Calculated properties

PBE predicts that the (100) face of tetragonal SnP (film 9.7 angstroms in thickness) has a mean nearest-neighbor separation of 2.615 Å, an extent of the slab's atomic coordinates along the surface normal of 7.617 Å and a smallest interatomic separation of 2.598 Å. PBEsol gives a (111) film of Ni (about 10 Å thick, with Co for the outermost Ni) a mean nearest-neighbor separation of 2.426 Å, a geometric thickness (center to center of the outermost atoms) of 7.970 Å and a distance from a substituted site to the nearest host atom in the film of 2.420 Å. PBEsol predicts that the (10-10) surface of δ′-NbN [P63/mmc] (5.1 Å film) has a mean nearest-neighbor separation of 2.113 Å, an extent of the slab's atomic coordinates along the surface normal of 3.764 Å and a smallest interatomic separation of 2.098 Å. PBEsol gives the (100) face of C49-TiSi2 (film 5.3 angstroms in thickness) a mean nearest-neighbor separation of 2.500 Å, an extent of the slab's atomic coordinates along the surface normal of 3.957 Å and a smallest interatomic separation of 2.446 Å.